| Formula | Space group | System | Theory | Result |
|---|---|---|---|---|
| Si5C4Ge | I-4m2, tetragonal | - | r²SCAN | formation energy from the elements -0.04 eV per atom |
| Au3Zn | P4/mmm | - | r²SCAN | formation energy from the elements -0.12 eV per atom |
| NaFe2BiO6 | R3, rhombohedral | - | LDA | average DOS within approximately ±0.4 eV of the Fermi level 0.321 states/eV per atom; spin polarization P close to the Fermi level -11.55 %; largest on-site spin moment 3.318 Bohr magnetons |
| Mn2SnS4 | Cmmm, orthorhombic | shear strain of +0.75% between the [010] and [100] directions | MACE-MPA-0 (machine-learned potential) | E(ε) − E(0) 0.128 meV atom⁻¹; shear stress component 0.269 GPa |